Simulation summary

hexagonal Zr<sub>3</sub>Pd<sub>2</sub>PtAl<sub>3</sub> [P-62m]; r²SCAN; ε″ (interband, 3 eV) 13; ε″ (interband, 5 eV) 12